First-principles data

| formula | space group | system | theory | result |
|---|---|---|---|---|
| Al5P4Sb | R3m | +0.5% biaxial strain in the (0001) plane | DFT (PBEsol) | electronic density of states near the Fermi level (within about 0.2 eV) 0.052 states/eV per atom; total energy per atom referenced to zero strain 0.488 meV per atom; average in-plane stress (tensile positive) 0.762 GPa |
| tetragonal RhV<sub>2</sub>W | P4/mmm | - | HSE06 hybrid DFT | electronic density of states near the Fermi level (within about 0.2 eV) 0.832 states/eV per atom |
| Sn2SSeTe2 | P3m1 | +2% biaxial strain in the (0001) plane | r2SCAN-L | electronic density of states near the Fermi level (within about 0.2 eV) 0.211 states/eV per atom |
| tetragonal IrLaSb<sub>2</sub> | P4/nmm | - | r2SCAN+SOC | electronic density of states near the Fermi level (within about 0.2 eV) 0.550 states/eV per atom |